transition-state theory on optB88-vdW//r2SCAN+rVV10 run on amorphous SiO2 with 4.1 OH per 100 Å² of surface, reaction O-H* + Ru(EtCp)(dmpd) → O-Ru(EtCp)* + Hdmpd (Ru(EtCp)(dmpd) = (2,4-dimethylpentadienyl)(ethylcyclopentadienyl)ruthenium) at a full inhibitor layer of (dimethylamino)trimethylsilane (bound by SiMe3(NMe2) + H* → SiC3H9* + C2H7N; 2.8 per nm²), less one molecule per cell,, 1.45 nm² periodic slab, gas held at 10 Pa (remark: not checked against measurements; from a constrained structure, not a true saddle; one patch of a glass that a learned potential made; the slab has a lower form; the top may be a constrained point on the way into the layer; with estimated vibrations) finished: common logarithm of the net per-site reaction rate in s⁻¹ at 150 °C, competition from other reactions ignored = -11.5, common logarithm of the net per-site reaction rate in s⁻¹ at 250 °C, competition from other reactions ignored = -9.6, common logarithm of the net per-site reaction rate in s⁻¹ at 350 °C, competition from other reactions ignored = -8.3
transition-state theory on r2SCAN+rVV10 run on Ru(0001) (clean surface), reaction RuO4 → RuO3* + O* at a full inhibitor layer of pivalic acid (bound by tBuCOOH → C5H9O2* + ½ H2; 3.8 per nm²), 1.57 nm² periodic slab, gas held at 10 Pa (remark: not checked against measurements; from a constrained structure, not a true saddle; the inhibitors move aside, over an unknown barrier; with estimated vibrations) finished: common logarithm of the net per-site reaction rate in s⁻¹ at 150 °C, competition from other reactions ignored = 4.3, common logarithm of the net per-site reaction rate in s⁻¹ at 250 °C, competition from other reactions ignored = 4.3, common logarithm of the net per-site reaction rate in s⁻¹ at 350 °C, competition from other reactions ignored = 4.2
transition-state theory on rev-vdW-DF2//r2SCAN+rVV10 run on amorphous Al2O3 with 7.2 OH per 100 Å² of surface, reaction O-[C2H5]* + MoO2Cl2 → O-MoO2Cl* + [C2H5]Cl at a full inhibitor layer of iodoethane (bound by EtI + H* → C2H5* + HI; 4.5 per nm²), 1.11 nm² periodic slab, gas held at 10 Pa (remark: not checked against measurements; from a constrained structure, not a true saddle; one patch of a glass that a learned potential made; the slab has a lower form; with estimated vibrations) finished: common logarithm of the net per-site reaction rate in s⁻¹ at 250 °C, competition from other reactions ignored = -7.6, common logarithm of the net per-site reaction rate in s⁻¹ at 400 °C, competition from other reactions ignored = -6.2, common logarithm of the net per-site reaction rate in s⁻¹ at 550 °C, competition from other reactions ignored = -5.2
transition-state theory on optB88-vdW//r2SCAN+rVV10 run on β-Si3N4(0001) with 6.0 Si-H and 6.0 NH per nm², reaction Si-H* + SiMe3(NMe2) → Si-SiMe3* + HNMe2 (SiMe3(NMe2) = (dimethylamino)trimethylsilane), 1.50 nm² cell, gas at 10 Pa (remark: r2SCAN+rVV10 missed its lab check on sticking probabilities; with estimated vibrations) finished: common logarithm of the net per-site reaction rate in s⁻¹ at 150 °C, competition from other reactions ignored = -25.7, common logarithm of the net per-site reaction rate in s⁻¹ at 250 °C, competition from other reactions ignored = -21.7, common logarithm of the net per-site reaction rate in s⁻¹ at 350 °C, competition from other reactions ignored = -19.0, common logarithm of the net per-site reaction rate in s⁻¹ at 450 °C, competition from other reactions ignored = -17.0
transition-state theory on r2SCAN+rVV10 run on bare Cu(111), reaction benzotriazole → C6H4N3* + H* (by C-H scission), 0.88 nm² cell, gas at 10 Pa (remark: this method missed its lab check on sticking probabilities; assumes that the H is carried off; with estimated vibrations) finished: common logarithm of the net per-site reaction rate in s⁻¹ at 150 °C, competition from other reactions ignored = 0.8, common logarithm of the net per-site reaction rate in s⁻¹ at 250 °C, competition from other reactions ignored = 0.6, common logarithm of the net per-site reaction rate in s⁻¹ at 350 °C, competition from other reactions ignored = 0.5, common logarithm of the net per-site reaction rate in s⁻¹ at 450 °C, competition from other reactions ignored = 0.4
transition-state theory on rev-vdW-DF2//r2SCAN+rVV10 run on bare TiN(100) slab, reaction [C4H9S]* + TiCl4 → Cl* + [C4H9S]TiCl3* at a full inhibitor layer of butanethiol (bound by BuSH → C4H9S* + ½ H2; 5.6 per nm²), 1.78 nm² periodic slab, gas held at 10 Pa (remark: not checked against measurements; a higher saddle may lie on the way; from a constrained structure, not a true saddle; in the adsorbed product the ligand only bridges to the surface; other bonds change too; the product can fall back, so it assumes a further step that takes 1 s; the reference layer relaxed to a lower form; the top may be a constrained point on the way into the layer; with estimated vibrations) finished: common logarithm of the net per-site reaction rate in s⁻¹ at 150 °C, competition from other reactions ignored = -34.4, common logarithm of the net per-site reaction rate in s⁻¹ at 250 °C, competition from other reactions ignored = -30.4, common logarithm of the net per-site reaction rate in s⁻¹ at 350 °C, competition from other reactions ignored = -27.6
transition-state theory on optB88-vdW//r2SCAN+rVV10 run on amorphous HfO2 with 6.7 OH per 100 Å² of surface, reaction O-H* + Hf(MeCp)2Me(OMe) → O-Hf(MeCp)2(OMe)* + CH4 (Hf(MeCp)2Me(OMe) = methoxo(methyl)bis(methylcyclopentadienyl)hafnium) at a full inhibitor layer of bis(dimethylamino)dimethylsilane (bound by SiMe2(NMe2)2 + H* → SiC4H12N* + C2H7N; 1.7 per nm²), less one molecule per cell,, 1.19 nm² periodic slab, gas held at 10 Pa (remark: not checked against measurements; a spectator ligand has slipped on or left its metal; one patch of a glass that a learned potential made; with estimated vibrations) finished: common logarithm of the net per-site reaction rate in s⁻¹ at 150 °C, competition from other reactions ignored = -9.5, common logarithm of the net per-site reaction rate in s⁻¹ at 250 °C, competition from other reactions ignored = -5.8, common logarithm of the net per-site reaction rate in s⁻¹ at 350 °C, competition from other reactions ignored = -5.0
transition-state theory on rev-vdW-DF2//r2SCAN+rVV10 run on Mo(110) (clean surface), reaction MoOF4 → MoF4* + O*, 1.12 nm² periodic slab, gas held at 10 Pa (remark: this method missed its lab check on sticking probabilities; a higher saddle may lie on the way; a lower path may exist; a structure isn't fully relaxed; with estimated vibrations) finished: common logarithm of the net per-site reaction rate in s⁻¹ at 150 °C, competition from other reactions ignored = 4.3, common logarithm of the net per-site reaction rate in s⁻¹ at 250 °C, competition from other reactions ignored = 4.2, common logarithm of the net per-site reaction rate in s⁻¹ at 350 °C, competition from other reactions ignored = 4.2, common logarithm of the net per-site reaction rate in s⁻¹ at 450 °C, competition from other reactions ignored = 4.2